First-principles data

crystal, space group, case, functional, result
Zr₂CN, P4/mmm, -, GGA-PBE, lowest zone-center optical phonon frequency (negative if imaginary) 209.2 cm-1
AgInPCl, P3m1, (101̄0) in-plane biaxial strain of +3%, revPBE, lowest zone-center optical phonon frequency (negative if imaginary) 25.73 cm-1
antifluorite K2O, Fm-3m, -, GGA-PBE, lowest zone-center optical phonon frequency (negative if imaginary) 149.6 cm-1; mean clamped-ion dielectric constant 3.184; polarization-averaged long-wavelength refractive index 1.784; Δn (ne − no) 0.000
Cu₂PtWO₆, R3̄, -, PET-OMat-S (machine-learned potential), lowest zone-center optical phonon frequency (negative if imaginary) 80.88 cm-1
Sr₃Hf₂ZrO₉, P3̄m1, -, SevenNet-0 (machine-learned potential), lowest zone-center optical phonon frequency (negative if imaginary) -115.9 cm-1
MgZnO₂, R3̄m, -, rigid-ion Morse (force field), lowest zone-center optical phonon frequency (negative if imaginary) 195.9 cm-1
InGaSe₂, P4/mmm, -, SevenNet-l3i5 (machine-learned potential), lowest zone-center optical phonon frequency (negative if imaginary) 54.39 cm-1
GaSbBN3, P3m1, -, PET-OMAD-S (machine-learned potential), lowest zone-center optical phonon frequency (negative if imaginary) 85.33 cm-1
Cd₂AsCl, P3m1, (0001) in-plane biaxial strain of -2.4%, CHGNet 0.3.0 (machine-learned potential), lowest zone-center optical phonon frequency (negative if imaginary) 18.47 cm-1
La4Y2O9, R3, -0.5% biaxial strain in the (0001) plane, MACE-MPA-0 (machine-learned potential), lowest zone-center optical phonon frequency (negative if imaginary) 80.72 cm-1
VFeSb, F-43m, -, SevenNet-l3i5 (machine-learned potential), lowest zone-center optical phonon frequency (negative if imaginary) 195.5 cm-1
YAlN₂, R3̄m, -, GGA-PBE, lowest zone-center optical phonon frequency (negative if imaginary) 156.2 cm-1; mean clamped-ion dielectric constant 8.059
tungsten semicarbide, Pbcn, +0.8% [001] uniaxial strain, GGA-PBEsol, lowest zone-center optical phonon frequency (negative if imaginary) 102.8 cm-1
TiSiO4, Cmmm, -1.6% biaxial strain in the (010) plane, rigid-ion Morse (force field), lowest zone-center optical phonon frequency (negative if imaginary) 122.8 cm-1
LaLuO3, P3m1, -1.6% biaxial strain in the (0001) plane, GGA-PBEsol, lowest zone-center optical phonon frequency (negative if imaginary) 100.5 cm-1
Ni2InAl, P4/mmm, -, GGA-PBE, lowest zone-center optical phonon frequency (negative if imaginary) 58.57 cm-1